Computed values

[r2SCAN meta-GGA] Ni14TaV (P4/mmm): mean atoms-in-molecules (AIM) basin volume for Ta = 12.0 Å³, mean atoms-in-molecules (AIM) basin volume for V = 9.1 Å³, mean atoms-in-molecules (AIM) basin volume for Ni = 11.1 Å³
[r²SCAN+rVV10] In2LaSe4Y (P2/m): mean atoms-in-molecules (AIM) basin volume for La = 21.9 Å³, mean atoms-in-molecules (AIM) basin volume for Y = 15.6 Å³, mean atoms-in-molecules (AIM) basin volume for In = 29.6 Å³, mean atoms-in-molecules (AIM) basin volume for Se = 35.1 Å³
[r2SCAN meta-GGA] Pt2PdAl (P4/mbm): mean atoms-in-molecules (AIM) basin volume for Pt = 18.7 Å³, mean atoms-in-molecules (AIM) basin volume for Pd = 16.7 Å³, mean atoms-in-molecules (AIM) basin volume for Al = 5.2 Å³
[r²SCAN+rVV10] C16H12N2O (P1): mean atoms-in-molecules (AIM) basin volume for C = 10.4 Å³, mean atoms-in-molecules (AIM) basin volume for H = 6.7 Å³, mean atoms-in-molecules (AIM) basin volume for O = 12.8 Å³, mean atoms-in-molecules (AIM) basin volume for N = 23.5 Å³
[r2SCAN meta-GGA] Rb2YbP2O7 (C2/c): mean atoms-in-molecules (AIM) basin volume for Rb = 24.6 Å³, mean atoms-in-molecules (AIM) basin volume for Yb = 15.3 Å³, mean atoms-in-molecules (AIM) basin volume for P = 2.9 Å³, mean atoms-in-molecules (AIM) basin volume for O = 16.3 Å³
[r2SCAN meta-GGA] NbPdRu2 (P4/mmm): mean atoms-in-molecules (AIM) basin volume for Nb = 12.2 Å³, mean atoms-in-molecules (AIM) basin volume for Ru = 15.6 Å³, mean atoms-in-molecules (AIM) basin volume for Pd = 15.4 Å³
[r²SCAN+rVV10] C16H13N3 (P-1): mean atoms-in-molecules (AIM) basin volume for C = 9.4 Å³, mean atoms-in-molecules (AIM) basin volume for H = 6.1 Å³, mean atoms-in-molecules (AIM) basin volume for N = 19.1 Å³
[r2SCAN meta-GGA] IrMg4Rh5 (P4/mmm): mean atoms-in-molecules (AIM) basin volume for Mg = 5.1 Å³, mean atoms-in-molecules (AIM) basin volume for Rh = 21.9 Å³, mean atoms-in-molecules (AIM) basin volume for Ir = 16.4 Å³
[r2SCAN meta-GGA] HfMoZn4 (F-43m): mean atoms-in-molecules (AIM) basin volume for Hf = 14.4 Å³, mean atoms-in-molecules (AIM) basin volume for Mo = 19.2 Å³, mean atoms-in-molecules (AIM) basin volume for Zn = 13.7 Å³
[r²SCAN+rVV10] Ba3AsP2 (P-62m): mean atoms-in-molecules (AIM) basin volume for Ba = 30.5 Å³, mean atoms-in-molecules (AIM) basin volume for As = 39.1 Å³, mean atoms-in-molecules (AIM) basin volume for P = 36.8 Å³
[r2SCAN meta-GGA] In2La3Mg (P-3m1): mean atoms-in-molecules (AIM) basin volume for La = 27.9 Å³, mean atoms-in-molecules (AIM) basin volume for Mg = 24.5 Å³, mean atoms-in-molecules (AIM) basin volume for In = 39.3 Å³
[r2SCAN meta-GGA] In2MgSc5 (Amm2): mean atoms-in-molecules (AIM) basin volume for Sc = 17.7 Å³, mean atoms-in-molecules (AIM) basin volume for Mg = 10.3 Å³, mean atoms-in-molecules (AIM) basin volume for In = 42.2 Å³
[r2SCAN meta-GGA] Ag2Pd5W (I4/mmm): mean atoms-in-molecules (AIM) basin volume for W = 13.8 Å³, mean atoms-in-molecules (AIM) basin volume for Pd = 15.5 Å³, mean atoms-in-molecules (AIM) basin volume for Ag = 16.1 Å³
[r2SCAN meta-GGA] CaLaGa (P63/mmc): mean atoms-in-molecules (AIM) basin volume for Ca = 16.8 Å³, mean atoms-in-molecules (AIM) basin volume for La = 28.1 Å³, mean atoms-in-molecules (AIM) basin volume for Ga = 41.6 Å³
[r²SCAN+rVV10] BiNb3Te3 (P63/m): mean atoms-in-molecules (AIM) basin volume for Bi = 27.7 Å³, mean atoms-in-molecules (AIM) basin volume for Nb = 16.3 Å³, mean atoms-in-molecules (AIM) basin volume for Te = 33.8 Å³
[r2SCAN meta-GGA] CePd2In (P63/mmc): mean atoms-in-molecules (AIM) basin volume for Ce = 20.9 Å³, mean atoms-in-molecules (AIM) basin volume for Pd = 21.9 Å³, mean atoms-in-molecules (AIM) basin volume for In = 21.2 Å³